Simulation summary

| formula | system | functional | remark | reverse barrier (largest rise from a minimum to a saddle) [eV] |
|---|---|---|---|---|
| α-cristobalite SiO<sub>2</sub>(101) terminated by 4.9 non-geminal single silanol groups per nm² | reaction O-SiH2(NEt2)* + H2O + H2O → O-SiH2(OH)* + HNEt2 + H2O (co-reactant's ligand exchange; following O-H* + SiH2(NEt2)2 → O-SiH2(NEt2)* + HNEt2; the grafted Si is bonded to one O of the surface), A = 1.63 nm² per surface cell | rev-vdW-DF2//r2SCAN+rVV10 | r2SCAN+rVV10 missed its lab check on barriers; a higher saddle may lie on the way | 0.97 |